{"compound": "Co3Pd", "space_group": "R-3m", "system": "-3% biaxial strain in the (0001) plane, other dimensions held", "method": "DFT (PBEsol)", "average nearest-neighbor distance [Å]": 2.422, "min. Pd–1NN distance [Å]": 2.480, "longest Pd–neighbour distance in the first coordination sphere [Å]": 2.604}
{"compound": "Ba3Ti2SnO9", "space_group": "Cm", "system": "fixed Pb3Ti2SnO9 cell", "method": "DFT (PBE)", "average nearest-neighbor distance [Å]": 2.068, "average distance from the Ba site to its 8 nearest neighbors [Å]": 2.771}
{"compound": "ordered CdSe0.8Te0.2", "space_group": "I-4m2", "system": "fixed Hg5Se4Te cell", "method": "DFT (r2SCAN)", "average nearest-neighbor distance [Å]": 2.702, "average distance from the Cd site to its 4 nearest neighbors [Å]": 2.716}
{"compound": "monoclinic ZrO2", "space_group": "P21/c", "system": "+2.4% shear strain between [010] and [001]", "method": "DFT (PBE)", "average nearest-neighbor distance [Å]": 2.092, "min. Zr–1NN distance [Å]": 2.056, "longest Zr–neighbour distance in the first coordination sphere [Å]": 2.338}
{"compound": "TiNb2N3", "space_group": "I4/mmm", "system": "fixed HfNb2N3 cell", "method": "DFT (r2SCAN)", "average nearest-neighbor distance [Å]": 2.178, "average distance from the Ti site to its 6 nearest neighbors [Å]": 2.188}
{"compound": "ZrMoSe2Te2", "system": "two-dimensional structure", "method": "DFT-LDA", "average nearest-neighbor distance [Å]": 2.626, "thickness d from the bottommost to the topmost atom [Å]": 3.592, "unit-cell parameter a [Å]": 3.542, "length of lattice vector b [Å]": 6.054, "average distance from the Mo site to its 6 nearest neighbors [Å]": 2.650}
{"compound": "Zr3O", "space_group": "P6322", "system": "under uniaxial strain of -1.5% in the [11-20] direction, other dimensions fixed", "method": "DFT (PBEsol)", "average nearest-neighbor distance [Å]": 2.235, "min. Zr–1NN distance [Å]": 2.231, "longest Zr–neighbour distance in the first coordination sphere [Å]": 2.249}
{"compound": "In2GaAl5N8", "space_group": "P3m1", "system": "+1.6% biaxial strain in the (0001) plane, other dimensions held", "method": "DFT (PBE)", "average nearest-neighbor distance [Å]": 1.948, "min. Ga–1NN distance [Å]": 1.963, "longest Ga–neighbour distance in the first coordination sphere [Å]": 2.005}
{"compound": "SrPbTi2O6", "space_group": "Fm-3m", "system": "+2% equibiaxial strain in (001), other strain components zero", "method": "DFT (PBEsol)", "average nearest-neighbor distance [Å]": 2.139, "min. O–1NN distance [Å]": 1.956, "longest O–neighbour distance in the first coordination sphere [Å]": 1.995}
{"compound": "ordered Mg0.5Cd0.5Se0.25Te0.75", "space_group": "Fmm2", "system": "+2.4% equibiaxial strain in (001), other strain components zero", "method": "DFT (PBEsol)", "average nearest-neighbor distance [Å]": 2.724, "min. Te–1NN distance [Å]": 2.823, "longest Te–neighbour distance in the first coordination sphere [Å]": 2.859}
{"compound": "ordered SnHf0.5Ti0.5O3", "space_group": "I4mm", "system": "fixed Ge2HfTiO6 cell", "method": "DFT (r2SCAN)", "average nearest-neighbor distance [Å]": 1.980, "average distance from the Sn site to its 4 nearest neighbors [Å]": 2.356}
{"compound": "Y2Ga2AlN5", "space_group": "R-3m", "system": "fixed Y2Sc2AlN5 cell", "method": "DFT (PBEsol)", "average nearest-neighbor distance [Å]": 2.245, "average distance from the Ga site to its 6 nearest neighbors [Å]": 2.234}
{"compound": "InGaN2", "space_group": "Pmc21", "system": "-1.5% uniaxial strain along [001], other dimensions held", "method": "DFT (PBE)", "average nearest-neighbor distance [Å]": 2.012, "min. In–1NN distance [Å]": 2.141, "longest In–neighbour distance in the first coordination sphere [Å]": 2.176}
{"compound": "PdNb2Te6", "system": "two-dimensional structure, biaxially strained in plane by +0.75%", "method": "DFT (r2SCAN)", "average nearest-neighbor distance [Å]": 2.727, "thickness d from the bottommost to the topmost atom [Å]": 4.208, "min. Nb–1NN distance [Å]": 2.826, "longest Nb–neighbour distance in the first coordination sphere [Å]": 2.967}
{"compound": "Ba2ZrNbO6", "space_group": "P4/mmm", "system": "under uniaxial strain of -4.5% in the [001] direction, other dimensions fixed", "method": "DFT (PBE)", "average nearest-neighbor distance [Å]": 2.198, "min. O–1NN distance [Å]": 1.952, "longest O–neighbour distance in the first coordination sphere [Å]": 2.085}
{"compound": "WMoS4", "space_group": "P-6m2", "system": "+3% uniaxial strain along [11-20], other dimensions held", "method": "rev-vdW-DF2", "average nearest-neighbor distance [Å]": 2.410, "min. S–1NN distance [Å]": 2.407, "longest S–neighbour distance in the first coordination sphere [Å]": 2.433}
{"compound": "ordered Si0.5Ge0.5", "space_group": "Cm", "system": "applied [001]–[010] shear of +0.75%", "method": "DFT (PBEsol)", "average nearest-neighbor distance [Å]": 2.391, "min. Ge–1NN distance [Å]": 2.395, "longest Ge–neighbour distance in the first coordination sphere [Å]": 2.453}
{"compound": "CaSrO4", "space_group": "I422", "system": "+3% uniaxial strain along [001], other dimensions held", "method": "DFT (PBEsol)", "average nearest-neighbor distance [Å]": 1.845, "min. O–1NN distance [Å]": 1.491, "longest O–neighbour distance in the first coordination sphere [Å]": 1.491}
{"compound": "Cu2CN2", "space_group": "I4/mmm", "system": "-2.25% biaxial strain in the (100) plane, other dimensions held", "method": "DFT (PBEsol)", "average nearest-neighbor distance [Å]": 1.559, "min. N–1NN distance [Å]": 1.237, "longest N–neighbour distance in the first coordination sphere [Å]": 1.237}
{"compound": "ZrW2N3", "space_group": "P-3m1", "system": "fixed ZrNb2N3 cell", "method": "DFT (PBEsol)", "average nearest-neighbor distance [Å]": 2.181, "average distance from the W site to its 6 nearest neighbors [Å]": 2.195}
{"compound": "TiF2Br2", "space_group": "Cmmm", "system": "+1.6% biaxial strain in the (010) plane, other dimensions held", "method": "PBE+D3(BJ)", "average nearest-neighbor distance [Å]": 2.150, "min. Ti–1NN distance [Å]": 1.985, "longest Ti–neighbour distance in the first coordination sphere [Å]": 1.987}
{"compound": "ordered Hf0.5Ti0.5Si0.5Ge0.5O4", "space_group": "I-4m2", "system": "fixed HfZrSiGeO8 cell", "method": "DFT (PBEsol)", "average nearest-neighbor distance [Å]": 1.774, "average distance from the Ti site to its 8 nearest neighbors [Å]": 2.150}
{"compound": "Hf4ZrC2N3", "space_group": "Imm2", "system": "+3% equibiaxial strain in (001), other strain components zero", "method": "DFT (PBE)", "average nearest-neighbor distance [Å]": 2.311, "min. N–1NN distance [Å]": 2.286, "longest N–neighbour distance in the first coordination sphere [Å]": 2.366}
{"compound": "LaYAl2O6", "space_group": "R32", "system": "under uniaxial strain of +2.4% in the [0001] direction, other dimensions fixed", "method": "DFT (PBEsol)", "average nearest-neighbor distance [Å]": 1.998, "min. La–1NN distance [Å]": 2.394, "longest La–neighbour distance in the first coordination sphere [Å]": 2.394}
{"compound": "GaSb-I", "system": "fixed AlSb cell", "method": "DFT (r2SCAN)", "average nearest-neighbor distance [Å]": 2.675, "average distance from the Ga site to its 4 nearest neighbors [Å]": 2.675}
{"compound": "HfWO5", "space_group": "Pm", "system": "-3% equibiaxial strain in (010), other strain components zero", "method": "DFT (PBEsol)", "average nearest-neighbor distance [Å]": 1.887, "min. W–1NN distance [Å]": 1.774}
{"compound": "SnTe", "space_group": "R-3m", "system": "fixed GeTe cell", "method": "DFT (PBEsol)", "average nearest-neighbor distance [Å]": 2.969, "average distance from the Sn site to its 6 nearest neighbors [Å]": 2.969}
{"compound": "CdSnSSe", "space_group": "P4/mmm", "system": "fixed PbSnSSe cell", "method": "DFT (PBE)", "average nearest-neighbor distance [Å]": 3.016, "average distance from the Cd site to its 6 nearest neighbors [Å]": 3.020}
{"compound": "ordered W0.75Mo0.25S2", "space_group": "Imm2", "system": "-3% equibiaxial strain in (010), other strain components zero", "method": "PBE+D3(BJ)", "average nearest-neighbor distance [Å]": 2.386, "min. Mo–1NN distance [Å]": 2.382, "longest Mo–neighbour distance in the first coordination sphere [Å]": 2.385}
{"compound": "marcasite FeTe2", "system": "under uniaxial strain of -3% in the [010] direction, other dimensions fixed", "method": "DFT (PBE)", "average nearest-neighbor distance [Å]": 2.506, "min. Te–1NN distance [Å]": 2.506, "longest Te–neighbour distance in the first coordination sphere [Å]": 2.555}
{"compound": "ordered Hf0.25Zr0.75O2", "space_group": "I-42m", "system": "+1.5% equibiaxial strain in (110), other strain components zero", "method": "DFT (PBEsol)", "average nearest-neighbor distance [Å]": 2.067, "min. Zr–1NN distance [Å]": 2.066, "longest Zr–neighbour distance in the first coordination sphere [Å]": 2.084}
{"compound": "La2Ni2In", "space_group": "P4/mbm", "system": "applied [110]–[001] shear of +4.5%", "method": "DFT (r2SCAN)", "average nearest-neighbor distance [Å]": 2.790, "min. Ni–1NN distance [Å]": 2.535, "longest Ni–neighbour distance in the first coordination sphere [Å]": 3.069}